Simulation summary

According to DFT (r2SCAN), Sc2RuAl3 (P63/mmc) has a phonon free energy at 50 K of 42 meV/atom, a phonon free energy at 100 K of 40 meV/atom, a phonon free energy at 200 K of 27 meV/atom, a phonon free energy at 298 K of 5 meV/atom, a phonon free energy at 600 K of -106 meV/atom and a phonon free energy at 1000 K of -311 meV/atom.